1. (11-20) hexagonal Li3P surface (P63/mmc, #194), 6.3-Å-thick slab: DFT (PBE) electron affinity 3.09 eV
2. (100) tetragonal HfO2 surface, 7.1-Å-thick slab: LAK electron affinity 1.82 eV; vs experimental value: HfO2 (phase not stated): electron affinity = 2.7 eV
3. (100) KAuS surface (Cmcm, #63), 9.4-Å-thick slab: r²SCAN+D4 electron affinity 2.01 eV
4. MgZnSSe (P3m1), (11-20) surface, 8.1 Å film: DFT (PBE) electron affinity 3.54 eV
5. (11-20) In2GaAsSb2 surface (P3m1, #156), 8.8-Å-thick slab: DFT (PBE) electron affinity 3.87 eV
6. (110) InSb surface, 6.9-Å-thick slab: rev-vdW-DF2 electron affinity 4.52 eV; vs experimental value: electron affinity = 4.59 eV (single crystal, (110) face, photoelectric threshold minus gap)
7. As2Se3, sulfur atom occupying a selenium lattice site (site 3 of 3) in a sheet, 1 of 18 replaced: HSE06 hybrid DFT electron affinity 4.49 eV
8. rutile TiO2 (P42/mnm), (001) surface, 14.6 Å film: DFT (PBE) electron affinity 3.68 eV; vs experimental value: TiO2 (rutile, P42/mnm): electron affinity = 4 eV (single crystal, derived from Au barrier height, assuming effective mass 9 m0, Au Schottky barrier)
9. LaSi2NbO8 (I-4m2), (100) surface, 3.4 Å film: DFT (PBEsol) electron affinity 5.36 eV
10. (110) half-Heusler LiZnP surface, 18.3-Å-thick slab: WC electron affinity 2.89 eV
11. InGaAsSb (P3m1), (11-20) surface, 6.5 Å film: DFT (PBEsol) electron affinity 4.39 eV
12. alpha-TeO2 (P41212), (001) surface, 9.3 Å film: DFT-LDA electron affinity 3.18 eV